First-principles data

Within HSE06@PBE, an orthorhombic SbZn(001) slab (space group Pbca, no. 61) (8.1 Å thick film) is found to have an electron affinity χ of 3.93 eV.
Within DFT-r2SCAN, a BiCuOTe(100) slab (space group P4/nmm, no. 129) (6.0 Å thick film) is found to have an E_vac − EF of 3.64 eV.
Within DFT-PBE, a BaO2Zr(11-20) slab (space group R3m, no. 160) (3.7 Å thick film) is found to have a nearest-neighbor distance averaged over all atoms of 2.209 Å, a film thickness (nucleus to nucleus) of 2.489 Å and a minimum nearest-neighbour distance of 2.074 Å.
A (110) thin film of Co (thickness t ≈ 8 Å) was studied in PBE+rVV10L, where its net spin moment equals 1.69 μB per atom.